Calculated properties

[r2SCAN meta-GGA] monoclinic HfO2, complex formed by substitutional In on the Hf site and substitutional N on the O site (In_Hf–N_O), ground-state configuration in each charge state (remark: not checked against measurements): transition level (3+/1+) above Ev = 0.76 eV, pressure coefficient of the (+3/+1) charge transition level with respect to the valence band edge = -14 meV/GPa, pressure coefficient of the energy separation from the (+3/+1) level up to the CBM = 20 meV/GPa
[DD-r2SCAN] 4H-SiC, substitutional Al on the C site (Al_C), C k-site, spin moment 1 μB at q = +2, 2 μB at q = +1, not the ground-state structure at q = +1 but a metastable one (remark: the same atoms are lower as another defect; the spin is unsure): double donor level (2+/1+) above Ev = 1.12 eV, double donor level (2+/1+) below Ec = 2.38 eV